Calculated properties

Crystal; Symmetry; System; measured; Theory; Theoretical band gap [eV]
digallium trisulfide; I41md; -2% axial strain in the [001] direction; unstrained Ga2S3 (Cc): band gap 2.8 eV; PBEsol+D3; 2.8
C4H6N2Te3; P21/c; -; -; LDA; 1.5
CoCuSrZn; R3m; -; -; HSE06; 0.0
Ag2NaRbTe2; P-3m1; -; -; TASK; 1.7
CaGdIrPt; Amm2; -; -; HSE06; 0.0
C24H20Si; P-421c; -0.5% biaxial strain in the (110) plane; -; r²SCAN50; 7.5
CdPbSTe; R3m; at p = 1.5 GPa; -; HSE06; 0.6
elemental fluorine; Cmce; at p = 2 GPa; -; r2SCAN; 3.7
PuSe2; P4/nmm; -; -; HISS; 0.0
La9Mn2Sn3; P-3m1; -; -; r2SCAN; 0.0
tungstic oxide; Pm-3m; +3% [110]/[001] shear strain; unstrained WO3 (monoclinic, P21/c): band gap 2.8 eV; HSE06; 1.7
Li2BaCrO4; I-42m; spins up-up-down-down; -; TPSSh; 2.7
Mo2Ni2W; I4mm; -1.6% axial strain in the [001] direction; -; r²SCAN+rVV10; 0.0
TiMoS2Te2; P-6m2; on the lattice of HfMoS2Te2; -; HSE06; 0.0
FO2RbSe; P21/m; -0.8% equibiaxial strain in (001); -; HSE06; 5.2
C8Nb3Si5; P3m1; at p = 9 GPa; -; LAK; 0.0
Al2Ir3Rh3; Pmmm; -; -; r2SCAN; 0.0
Al2Se3; Pna21; +1.6% uniaxial strain along [100]; unstrained Al2Se3 (defect wurtzite, P63mc): band gap 3.1 eV (300 K); GW (G0W0@r²SCAN); 2.1
AsS2Sb2; C2/m; +0.75% equibiaxial strain in (001); -; HSEsol; 0.5
CCoFe2Sc; P4/mmm; -; -; HSE06; 0.0
AgAlY; P-6m2; -; -; r2SCAN; 0.0
C4H8N2O2Se; P-1; -; -; LDA; 2.3
Pt9AuSn2; P4/mmm; +3% biaxial strain in the (001) plane, other dimensions held; -; HSE06; 0.0
C20H18; C2; at 3 GPa; -; PBE0; 4.3